First-principles data

Task: estimate the r²SCAN+rVV10 result for Ho-substituted polar orthorhombic HfO2 with Ho on 6.25% of cation sites and 1.56% of the O sites vacant to compensate it (zero stress, one Hf30Ho2O63 special quasirandom structure (SQS)).
Answer: direction-averaged clamped-strain static permittivity 21.0, long-axis (a) static dielectric constant, strain-clamped 18.6, κ along b (static, fixed strain) 22.3 and ε_c at fixed strain (static, polar axis) 22.1

Q: What does LDA give for NaCl-type MgO supercell (16 f.u.) with 1 Zr substituting for Mg and 1 Mg vacancy (lowest-energy ordering found, zero-stress cell, space group I4/mmm, pseudocubic lattice parameters a ≤ b ≤ c, single domain at 0 K under fixed strain) (remark: the same calculation in r2SCAN+rVV10 missed its lab check; r2SCAN+rVV10 misses the rise in permittivity seen in real (Be,Mg)O films)?
A: The Tr(ε_static)/3 is 11.3, the zero-frequency relative permittivity along a is 11.2, the zero-frequency dielectric constant for E ∥ b is 11.2 and the zero-frequency relative permittivity for E ∥ c is 11.5.

Q: What does r2SCAN give for monoclinic (P21/c) HfO2 with Mg on 6.25% of the cation sites and W on 6.25% of the cation sites (stress-free, one quasi-random Hf28Mg2W2O64 cell)?
A: The direction-averaged clamped-strain static permittivity is 18.8, the lowest principal static dielectric constant at constant strain is 15.3, the intermediate principal value of the clamped static dielectric tensor is 19.8 and the largest principal static ε_r at constant strain is 21.4.

Task: estimate the r2SCAN result for polar orthorhombic (Pca21) HfO2 with Sc on 3.12% of the cation sites and V on 3.12% of the cation sites (stress-free, one quasi-random Hf30ScVO64 cell).
Answer: direction-averaged clamped-strain static permittivity 24.2, long-axis (a) static dielectric constant, strain-clamped 21.5, κ along b (static, fixed strain) 26.0 and ε_c at fixed strain (static, polar axis) 25.2